At the PBE+D3(BJ) level, InGaSe$_{2}$ (P-6m2, No. 187) shows a Hill shear modulus of 17.55 GPa, a Young's modulus E in the Hill approximation of 43.86 GPa, an elastic stiffness constant C$_{11}$ of 76.17 GPa, an elastic stiffness constant C$_{12}$ of 23.00 GPa and an elastic stiffness constant C$_{13}$ of 11.95 GPa.